First-principles data

## MgZn7Se8 [F-43m], substitutional arsenic on the selenium site, ordered alloy, 16e site, 4 Zn neighbours at a mean 2.47 Å
r2SCAN results
distance from the As atom to its nearest neighbour, Zn (charge +1): 2.39 Å
displacement of the As atom from the lattice site (charge +1): 0.71 Å
distance from the As atom to its nearest neighbour, Zn (charge 0): 2.39 Å
displacement of the As atom from the lattice site (charge 0): 0.05 Å